Q: What does TASK on r2SCAN+rVV10 geometries give for a T-phase (P4mm) PbTiO3 (001) layer between two grounded Pt (001) contacts (17 cation planes thick, ending in PbO, fcc Pt strained to fit the film, abrupt single-domain model, with Ba in place of all the outermost cations at its top interface, at the bottom electrode) (remark: the same calculation in r2SCAN+rVV10 missed its lab check; carriers spilled into the film in r2SCAN+rVV10, so barriers and fields reflect a pinned band edge, not the interface; includes any change in the interface's bonding)?
A: The electron barrier change ΔΦn upon polarization switching (away from the electrode minus toward it) is 0.29 eV.

Q: What does rev-vdW-DF2 give for the band of the rock of NH2 bonded to Hf and Si (mixed with the twist of NH2 bonded to Hf and Si; one mode per cell) at the reacting site before the step N-HfCl3* + N2H4 → N-HfCl2(NHNH2)* + HCl (earlier: HfCl4 binds at N-H and loses Cl as HCl) on β-phase Si3N4 (0001) surface with areal densities of 6.0 NH2/nm² and 6.0 NH/nm² (cell area 1.5 nm²) (remark: not checked against measurements; less sure, as it couples to atoms that were held)?
A: The infrared intensity per cell for polarization perpendicular to the surface is 1.0 km/mol.